With r2SCAN+rVV10 with HSE06 band edges, we obtain for a Co_Cu center in Cu2HgSiTe3S (#8) (remark: further charges may be stable) an unpaired-spin count for q = +1 of 3 and an unpaired-spin count for q = 0 of 2.
Calculations on a (0001) slab of Nb-Zn compound Nb6Zn7 (#166) (top layer 3 Zn, then Nb) with r2SCAN yield a work function Φ of 4.85 eV.
With r2SCAN+rVV10, we obtain for a (1 0 0) slab of rubidium molybdenum sulfide Rb2MoS4 (#62) (top layer RbS2, then S, half a layer of Mo and Rb, from the bulk band edges) an ionisation energy of 5.86 eV.
Calculations on a substitutionally disordered alloy of GaTe1−xSex (x = 0.364) (#194) with r2SCAN+rVV10 yield an average Ga–Te bond length of 2.65 Å and an average Ga–Se bond length of 2.48 Å.
Calculations on a substitutionally disordered alloy of (GdxLa1−x)2CuO4 (x = 0.75) (#139) with r2SCAN yield an average Gd–O bond length of 2.28 Å and an average La–O bond length of 2.37 Å.
Calculations on a P_C center in B4C (#8) (on the 2a site, fractional coordinates 0.2, 0, 0.99) with r2SCAN with HSE06 band edges yield a charge-state transition level (+1/−1) referenced to the VBM of 3.08 eV and a charge-state transition level (+1/−1) under the CBM of 0.72 eV.
Calculations on a S_N center in β-Ge3N4 (Wyck. 6h, x/a = 0.33, y/b = 0.3, z/c = 0.25) with r2SCAN with HSE06 band edges (remark: further charges may be stable) yield an unpaired-spin count for q = +1 of 0.00 and an unpaired-spin count for q = 0 of 1.
With r2SCAN with HSE06 band edges, we obtain for an Y_Cu center in YCuOSe (#129) (growth conditions most conducive to defect formation) an energy of defect formation with the Fermi level at the gap centre of 4.25 eV.